Calculated properties

Q: What does r²SCAN+rVV10 give for Ta4WSb3As [Cm]?
A: The shear modulus μ is 72 GPa and the Young's modulus of elasticity is 180 GPa.

Task: estimate the r2SCAN result for YSbO4 [C2/c].
Answer: shear modulus μ 81 GPa and Young's modulus of elasticity 207 GPa

Task: estimate the PBEsol result for Cs2RbH3 [P-3m1].
Answer: shear modulus μ 11 GPa and Young's modulus of elasticity 26 GPa

Task: estimate the r2SCAN result for Hf2NbAl [Cmcm].
Answer: shear modulus μ 51 GPa and Young's modulus of elasticity 136 GPa

Task: estimate the r²SCAN+rVV10 result for KNa2As [Fm-3m].
Answer: shear modulus μ 17 GPa and Young's modulus of elasticity 42 GPa

Q: What does r2SCAN give for Y4Mg3Ag10 [Cmce]?
A: The shear modulus μ is 29 GPa and the Young's modulus of elasticity is 76 GPa.

Task: estimate the r²SCAN+rVV10 result for In4PH4I5 [P2].
Answer: shear modulus μ 4.2 GPa and Young's modulus of elasticity 11.3 GPa

Task: estimate the r²SCAN+rVV10 result for SnP2S6 [Cc].
Answer: shear modulus μ 12 GPa and Young's modulus of elasticity 31 GPa

Task: estimate the r2SCAN result for Be2B2O5 [Cmc21].
Answer: shear modulus μ 151 GPa and Young's modulus of elasticity 356 GPa

Q: What does r2SCAN give for ZrMoGe [Cmce]?
A: The shear modulus μ is 58 GPa and the Young's modulus of elasticity is 155 GPa.

Task: estimate the r2SCAN result for NaSb3Te2 [P-3m1].
Answer: shear modulus μ 24 GPa and Young's modulus of elasticity 59 GPa

Task: estimate the r²SCAN+rVV10 result for Au3TaSe4 [P-43m].
Answer: shear modulus μ 16 GPa and Young's modulus of elasticity 43 GPa

Q: What does r2SCAN give for Ti3Ta3N7 [R3]?
A: The shear modulus μ is 173 GPa and the Young's modulus of elasticity is 429 GPa.

Q: What does r²SCAN+rVV10 give for W2TeS3 [R3m]?
A: The shear modulus μ is 35 GPa and the Young's modulus of elasticity is 85 GPa.

Q: What does r²SCAN+rVV10 give for Ba4Bi2Cd2O10(O2) [P1]?
A: The shear modulus μ is 39 GPa and the Young's modulus of elasticity is 104 GPa.

Q: What does r2SCAN give for Ba2Ta5Nb10O32 [R3]?
A: The shear modulus μ is 72 GPa and the Young's modulus of elasticity is 186 GPa.

Q: What does r²SCAN+rVV10 give for SrPtBi [P-6m2]?
A: The shear modulus μ is 22 GPa and the Young's modulus of elasticity is 59 GPa.

Q: What does r²SCAN+rVV10 give for Sb2TeSe2 [R3m]?
A: The shear modulus μ is 21 GPa and the Young's modulus of elasticity is 52 GPa.

Task: estimate the r2SCAN result for PtAu3 [P6_3/mmc].
Answer: shear modulus μ 25 GPa and Young's modulus of elasticity 71 GPa

Task: estimate the r2SCAN result for LaFe6Pt2TlSb24 [R-3].
Answer: shear modulus μ 66 GPa and Young's modulus of elasticity 160 GPa

Q: What does r2SCAN give for GaAl2C [P6_3/mmc]?
A: The shear modulus μ is 57 GPa and the Young's modulus of elasticity is 146 GPa.

Q: What does r2SCAN give for BaRuO4 [P2_1/c]?
A: The shear modulus μ is 18 GPa and the Young's modulus of elasticity is 49 GPa.

Task: estimate the r2SCAN result for Cu2WO4 [P-1].
Answer: shear modulus μ 25 GPa and Young's modulus of elasticity 66 GPa

Task: estimate the r2SCAN result for trithallium phosphate [P6_3].
Answer: shear modulus μ 11 GPa and Young's modulus of elasticity 26 GPa